First-principles data

[hybrid DFT (HSE06)] KVO2(TeO4)·H2O (P21/c): net magnetization = 0.00 μB per atom
[DFT (r2SCAN)] Ti5Te4 (I4/m): net magnetization = 0.00 μB per atom
[DFT (PBEsol)] BaBe13 (Fm-3c): net magnetization = 0.00 μB per atom
[DFT (r2SCAN)] Pd5Pt5Cu2 (C2/m): net magnetization = 0.00 μB per atom
[DFT (r2SCAN)] CaMg2UN4 (I4/mmm): net magnetization = 0.00 μB per atom
[hybrid DFT (HSE06)] Ca3CdO4 (Cmmm): net magnetization = 0.00 μB per atom
[r2SCAN+rVV10] antifluorite Ag2Te (Fm-3m): net magnetization = 0.00 μB per atom
[hybrid DFT (HSE06)] SrSmCoO4 (I4mm) (remark: 4f moments left out): net magnetization = 0.00 μB per atom
[DFT (r2SCAN)] Li2Mg2Ge5O13 (P-1): net magnetization = 0.00 μB per atom
[r2SCAN+rVV10] SrN2 (strontium pernitride) (I4/mmm): net magnetization = 0.00 μB per atom
[DFT (r2SCAN)] Ca6SiO8 (Fm-3m): net magnetization = 0.00 μB per atom
[DFT (r2SCAN)] perovskite potassium vanadium trifluoride (Pm-3m): net magnetization = 0.00 μB per atom
[HSEsol] BaCaGa4O8 (P-31m): net magnetization = 0.00 μB per atom
[r2SCAN+U+rVV10] CsMoBr6 (R-3m) (remark: the magnetic order is undecided): net magnetization = 0.12 μB per atom
[DFT (r2SCAN)] Sn3GeO5 (P21): net magnetization = 0.00 μB per atom
[hybrid DFT (HSE06)] Li2TiO3 (lithium metatitanate) (C2/m): net magnetization = 0.00 μB per atom